DFT results

* BaKSb (space group F4̄3m): WC ΔHf -0.76 eV per atom
* AgIn2 (space group R-3m): GGA-PBEsol ΔHf 0.05 eV per atom
* AgGaTe₃Zn (space group Cm): PET-MAD-S 1.6 (machine-learned potential) ΔHf -0.42 eV per atom
* AuBaIn₃ (space group I4mm): HSE06 hybrid DFT ΔHf -0.55 eV per atom
* Sc2PtGa3 (space group P3m1): HSE06 hybrid DFT ΔHf -0.91 eV per atom
* MgTiAu4 (space group Cmmm): rVV10 (remark: doubtful: it includes the strain energy of another functional's geometry) ΔHf -0.45 eV per atom
* B₂GaP₃ (space group Imm2): r2SCAN meta-GGA ΔHf -0.35 eV per atom
* Se₈Sr₆Zr (space group Fm3̄m): revTPSS (remark: doubtful: it includes the strain energy of another functional's geometry) ΔHf -2.02 eV per atom
* Nb6CuAg3 (space group Amm2): HSE06 hybrid DFT ΔHf 0.11 eV per atom
* CTaTi₃ (space group Pm3̄m): r2SCAN+D3(BJ)+SOC ΔHf -0.33 eV per atom
* Hg₆S₄SeTe (space group P3m1): PET-OMat-S (machine-learned potential) ΔHf -0.12 eV per atom
* N₄Nb₂RuTi (space group P3̄m1): DFT-LDA (remark: doubtful: it includes the strain energy of another functional's geometry) ΔHf -1.38 eV per atom
* LiZn₃ (space group P6₃/mmc): PET-MAD-S 1.6 (machine-learned potential) ΔHf -0.19 eV per atom
* Br₆KNaSr₂ (space group R3): r2SCAN+D3(BJ) (remark: doubtful: it includes the strain energy of another functional's geometry) ΔHf -2.36 eV per atom
* Br₄Ca₂I₂KNa (space group Amm2): r2SCAN meta-GGA ΔHf -2.12 eV per atom
* Nb2Mo2VCr3C4 (space group I4mm): SevenNet-0 (machine-learned potential) ΔHf -0.23 eV per atom